Calculated properties

Within rev-vdW-DF2, the (10-10) FeB2 surface (No. 194) (film 9.6 angstroms in thickness) is found to have a density of electronic states g(E) within roughly 0.2 eV on either side of the Fermi level of 0.402 states/eV per atom, a spin polarization near the Fermi level of -10.03 % and a maximum local spin moment of 0.726 μB.
the (100) In2PAs surface (No. 31) (film 6.3 angstroms in thickness) was studied in HSE, where its EA equals 4.31 eV.
Within r²SCAN, a neutral phosphorus antisite on the gallium site (P_Ga) (site 1 of 4) in Ga6PAs5 (No. 146) (24-atom supercell) is found to have a mean outward NN displacement Δr around the defect of 0.062 Å and a maximum host-atom displacement of 0.080 Å.
Within SOGGA, a (10-10) slab of CrLiRb2I6 (≈14-Å-thick layer, indices in the ordered crystal's lattice basis) is found to have an ionization energy of 5.11 eV.
Within PBEsol+SOC, Pt6MoCr (No. 187) is found to have a net magnetic moment μ of 0.36 μ_B/atom.
SnZrHf2Se8 (No. 156) was studied in rVV10, where its calculated widest band gap in the vicinity of the Fermi level equals 0.267 eV and its calculated energy separation between the highest filled and lowest empty states equals 0.267 eV.
Within PBEsol+DMFT, Zn substituting for Ge in Cu2Sb-type MnAlGe (P4/nmm) (1 in 8) is found to have a maximum long-time d-shell magnetic moment in the paramagnetic phase of 2.153 μB and a maximum short-time (τ = 0) d-shell moment of 2.709 μB.
Within r²SCAN, a titanium substitutional on zirconium (Ti_Zr) (next to 4 Hf, 4 Zn and 4 Zr) in Zn3Zr4Hf (No. 123) (1/16 substitution) is found to have an energy of substitution of 0.17 eV.
In3ZnSr4 (No. 123) was studied in HSE, where its calculated band-gap energy equals 0.00 eV.
Within SOGGA, a lead substitutional on aluminum (Pb_Al) in Al2Pd (No. 225) (1/32 substitution) (remark: doubtful) is found to have an energy of substitution of 1.10 eV.
Within WC, the (001) SrGeF6 surface (No. 225) (film 12.6 angstroms in thickness) is found to have an ionization energy of 8.55 eV.
In substituting for Ag (6-fold site) in BaAg2Bi2 (P-1) (1 in 12) was studied in LDA, where its density of electronic states g(E) within roughly 0.4 eV on either side of the Fermi level equals 0.278 states/eV per atom.